Computed values

compound & case & method & remark & (0/-1) charge transition level above the Ge VBM [eV] \\
\hline
H_i in the interfacial region of HfO₂ on Ge(001) & 0.2 Å into the amorphous HfO2 from interface 1, the upper (001) face of Ge against HfO2, bonded to 1 O at charge +1, bonded to 1 O at charge -1 & r²SCAN & one site in one model; a metastable level in HSE06; includes a wider rearrangement of the stack; the H stays a proton, with its electrons on the stack's own atoms; the same calculation in HSE06 missed its lab check & 0.25 \\